1. non-crystalline Al<sub>2</sub>O<sub>3</sub> carrying 7.2 OH per nm² of surface, surface O atom (bonded to 2 Al; 4.9 Å below the adsorbate-free surface's top heavy atom) beside reacted Zr(NEtMe)4 (turned into C12H33N4Zr (with H from the slab, on O)), 0.45 nm⁻² coverage: HSE06 ΔSCF on r²SCAN+rVV10 geometries (remark: its lab check passed, but had no case like this; one small patch, and a learned potential made the glass; the surface is metastable, as it has a lower form; other products may be lower) O 1s binding energy (referenced to the vacuum level of the adsorbate-free surface, calibrated to one measured line) 534.52 eV, ΔE<sub>B</sub>(O 1s) relative to the substrate line -1.47 eV
2. SiO<sub>2</sub>(101) surface in the α-cristobalite phase with a silanol number of 4.9 OH/nm² (single silanols), etch step (*O)SiCl3 + Cl2(g) → *OCl + SiCl4(g) (Cl2 breaking the last Si-O back bond; once the site has reacted with 2 HCl), A<sub>cell</sub> = 1.63 nm²: transition-state theory on HSE06-D3(BJ)//r²SCAN+rVV10 with a ωB97M-V cluster correction (remark: r2SCAN+rVV10 missed its lab check on barriers; a lower path may exist) log₁₀ of the barrier-crossing rate (s⁻¹ per free site) from the gas phase at 25 °C and 1 Torr -51.4, log₁₀ of the barrier-crossing rate (s⁻¹ per free site) from the gas phase at 250 °C and 1 Torr -28.5, log₁₀ of the barrier-crossing rate (s⁻¹ per free site) from the gas phase at 600 °C and 1 Torr -16.2, log₁₀ of the surface reaction rate constant k (s⁻¹) from the adsorbed state at 25 °C -46.0, log₁₀ of the surface reaction rate constant k (s⁻¹) from the adsorbed state at 250 °C -21.5, log₁₀ of the surface reaction rate constant k (s⁻¹) from the adsorbed state at 600 °C -8.4
3. amorphous In-Ga-Zn oxide (In:Ga:Zn = 2:1:2), O atom (bonded to 1 In and 2 Zn; 2.72 Å from the defect) at interstitial H (charge -1; as a hydroxyl; nearest metals Zn at 2.6 Å, Zn at 2.7 Å, In at 2.7 Å, Ga at 3.0 Å and Zn at 3.2 Å): LAK on r²SCAN geometries (remark: such values missed their lab check; a learned potential made the glass; it may ionize in a larger cell; metals trap two of the electrons, and in HSE06 such forms are almost never as stable as charge +1; includes a lasting rearrangement of the glass) ¹⁷O quadrupolar coupling constant C_Q 5.40 MHz
4. a-InGaZnO (In:Ga:Zn = 1:4:1), O atom (bonded to 1 In and 2 Ga; 2.39 Å from the defect) at an O vacancy holding one H (charge -1; as H on metal; the missing O was bonded to 2 Ga and 1 Zn; nearest metals Ga at 1.3 Å, Ga at 1.7 Å, Zn at 2.1 Å, Ga at 3.0 Å and Ga at 3.5 Å): DFT (r2SCAN) (remark: such values missed their lab check; a learned potential made the glass; metals trap two of the electrons, and in HSE06 such forms are almost never as stable as charge +1) ¹⁷O quadrupolar coupling constant C_Q 5.88 MHz, electric field gradient asymmetry parameter 0.45
5. MgO, Li atom occupying a Mg lattice site, net charge -1 e: DFT (r2SCAN) (remark: such values missed their lab check, which had only other elements; the frozen core may make Mg's shifts 10 to 20% too large) initial-state Mg 2p BE shift vs. the perfect crystal (avg. of 9 atoms, 2.9 Å from defect center) -0.43 eV, initial-state Mg 2p BE shift vs. the perfect crystal (avg. of 2 atoms, 4.2 Å from defect center) -0.45 eV
6. surface reaction TiCl<sub>4</sub>* → TiCl<sub>3</sub>* + Cl* on the silicon-terminated (111) face of C54-phase TiSi<sub>2</sub> at an initial CH<sub>3</sub> coverage of 8.8 per nm², slab cell with a surface area of 1.36 nm²: rev-vdW-DF2 (remark: this method missed its lab check on clean surfaces' barriers; the surface itself rearranges; may include a further rebuilding of the surface) E<sub>TS</sub> − E(gas-phase reactant) 1.13 eV
7. the aqueous cleavage of the Si-N bond of Si(NHSiH3)(NH2)2-NH2 (a cluster model of silicon nitride) by OH⁻ with N(CH3)4⁺, 3 further explicit waters, etchant at 1 mol/L, its parts already together, associative path: ωB97M-V/C-PCM//B3LYP-D4 (remark: this method missed its lab check; in ωB97M-V/SMD it lies below a neighboring minimum, so is no barrier from that side) G<sub>rel</sub> of the 2nd TS (H transfer, 25 °C, reference: reactants at infinite separation) 41.4 kJ/mol, ΔG(TS3, Si–N cleavage) vs. separated reactants at 25 °C 18.4 kJ/mol
8. a rearranged form of hydroxylated tetragonal SrTiO3(001), SrO-ended, with OH that bridge two Sr and lattice OH, after replacing 5.0 OH per nm² by F, 1.21 nm² cell: HSE06//r²SCAN+rVV10 valence band maximum of the slab's upper half relative to vacuum -6.97 eV, lowest empty level of the top half of the slab, measured from vacuum -3.22 eV